Computed values

adsorbate-free Ir (111) facet, reacted ZrCp(NMe2)3 (split into C9H17N2Zr (on Ir) and C2H6N (on Ir)), coverage 0.98 per nm² | r²SCAN on r²SCAN+rVV10 geometries (remark: other products may be lower) | work function after adsorption 3.47 eV
O-precovered Ru(0001) (0.25 ML, hcp sites, 2×2), intact adsorbed BMe3, coverage 0.99 per nm² | r²SCAN on r²SCAN+rVV10 geometries | work function after adsorption 5.32 eV
bare TiN(100), adsorbed atomic Cl, coverage 0.86 per nm² | r²SCAN on r²SCAN+rVV10 geometries | work function after adsorption 3.64 eV
bare RuAl(110), intact adsorbed MoF6, coverage 1.00 per nm² | r²SCAN on r²SCAN+rVV10 geometries (remark: partly dissociated, with a bond stretched by over 18%; at best metastable, as a reacted form is lower) | work function after adsorption 5.71 eV
adsorbate-free CoSi2(111) cut to expose an intact Si-Co-Si sandwich layer, reacted Si2H6 (split into SiH3 (on Co) and SiH3 (on Co and Si)), coverage 0.91 per nm² | r²SCAN on r²SCAN+rVV10 geometries (remark: other products may be lower) | work function after adsorption 5.09 eV
bare Rh(111), reacted trisilylamine (split into H3NSi3 (on Rh) and 6 × H (on Rh)), coverage 1.01 per nm² | r²SCAN on r²SCAN+rVV10 geometries (remark: other products may be lower) | work function after adsorption 4.83 eV
adsorbate-free W (110) facet, reacted Si2H6 (split into 2 × SiH3 (on W)), coverage 0.88 per nm² | r²SCAN on r²SCAN+rVV10 geometries (remark: other products may be lower) | work function after adsorption 4.54 eV
adsorbate-free Cu (111) facet, intact adsorbed Si(nPr)(OMe)3, coverage 0.67 per nm² | r²SCAN on r²SCAN+rVV10 geometries | work function after adsorption 3.89 eV
bare C54-TiSi2(001), intact adsorbed MeOH, coverage 0.64 per nm² | r²SCAN on r²SCAN+rVV10 geometries (remark: the thin slab distorts; the surface is metastable, as it has a lower form) | work function after adsorption 3.28 eV
adsorbate-free Mo (110) facet, intact adsorbed HNMe2, coverage 0.89 per nm² | r²SCAN on r²SCAN+rVV10 geometries | work function after adsorption 3.75 eV
bare NiSi(010), in the setting Pnma, whose b is the shortest axis, intact adsorbed CO, coverage 0.89 per nm² | r²SCAN on r²SCAN+rVV10 geometries (remark: the thin slab distorts; the surface is metastable, as it has a lower form) | work function after adsorption 4.82 eV
bare Co(0001), reacted CoCp2 (split into C10H8Co (on Co) and 2 × H (on Co)), coverage 1.19 per nm² | r²SCAN on r²SCAN+rVV10 geometries (remark: other products may be lower) | work function after adsorption 2.92 eV